1. calcium gallium aluminum sulfide CaGaAlS₄ (Cmcm): LDA (remark: doubtful: it includes the strain energy of another functional's geometry) formation energy -1.32 eV per atom
2. molybdenum titanium telluride Mo₂TiTe₆ (C2/m): r2SCAN+rVV10 formation energy -0.41 eV per atom
3. Cu₈SF₆ (R-3): r²SCAN formation energy -0.98 eV per atom
4. Ag₂BiAsO₆ (C2): GGA-PBEsol formation energy -0.74 eV per atom
5. Na₅H₄F (R-3m): GGA-PBEsol formation energy -0.71 eV per atom
6. K2Mg3GeP4 (C222): r²SCAN formation energy -0.63 eV per atom
7. cesium strontium indium iodide CsSrInI₆ (P312): r²SCAN formation energy -1.47 eV per atom
8. Sc2Sn2O7 (C2/m): AM05 (remark: doubtful: it includes the strain energy of another functional's geometry) formation energy -2.36 eV per atom
9. ordered In₀.₄Al₀.₆P₀.₈Sb₀.₂ (Cm): LDA (remark: doubtful: it includes the strain energy of another functional's geometry) formation energy -0.36 eV per atom
10. HfZr3 (Pmm2): LDA (remark: doubtful: it includes the strain energy of another functional's geometry) formation energy 0.01 eV per atom
11. NaLaTe2 (R-3m): GGA-PBEsol formation energy -1.36 eV per atom
12. Al-Nb-Pt compound AlNbPt₂ (P4/mmm): LAK formation energy -0.86 eV per atom
13. Ga₂Si₂O₇ (Fd-3m): HSE formation energy -2.22 eV per atom
14. InGa2B2P5 (R3m): r2SCAN+D3(BJ) (remark: doubtful: it includes the strain energy of another functional's geometry) formation energy -0.14 eV per atom
15. Mg2ScWS3O3 (P1): SCAN+rVV10 (remark: doubtful: it includes the strain energy of another functional's geometry) formation energy -2.03 eV per atom
16. AlB2-type MgB₂: mBEEF formation energy -0.16 eV per atom [lab value: formation enthalpy -0.192 eV/atom (298 K)]
17. Zr-Au-Zn-Sn compound ZrAuZnSn (Pmmm): MS1 formation energy -0.51 eV per atom
18. vanadium indium antimonide V₆InSb (Pm-3): GGA-PBEsol formation energy -0.07 eV per atom
19. ordered SrS₀.₂Se₀.₈ (I4/mmm): GGA-PBEsol formation energy -2.10 eV per atom
20. ordered Rb₀.₅Li₀.₅Br (R-3m): LDA formation energy -1.84 eV per atom
21. zirconium carbide Zr₆C₅ (C2/m): N12 formation energy -0.85 eV per atom
22. Ba₂TlInBr₅Cl (P1): LDA (remark: doubtful: it includes the strain energy of another functional's geometry) formation energy -1.79 eV per atom
23. Sc₄CN (P2/m): r²SCAN formation energy -1.01 eV per atom
24. Sc2Au2CdCu (I4/mmm): r2SCAN+SOC formation energy -0.58 eV per atom
25. SrLaPSe (R3m): MS2 formation energy -1.88 eV per atom
26. WCrO4 (Immm): r²SCAN formation energy -2.34 eV per atom
27. RuPSe (P2₁/c): GGA-PBEsol formation energy -0.54 eV per atom
28. TaAlN (P4/nmm): HSE formation energy -0.64 eV per atom
29. cesium rubidium selenide CsRbSe (F-43m): GGA-PBEsol formation energy -1.07 eV per atom
30. Sr2CdIn3 (Cm): PET-OMat-S (machine-learned potential) formation energy -0.45 eV per atom
31. Mg-Gd-Y compound Mg₁₀GdY (C2/m): r²SCAN formation energy -0.05 eV per atom
32. In₆Sb₃Te₂Se (C2/m): GGA-PBEsol formation energy -0.19 eV per atom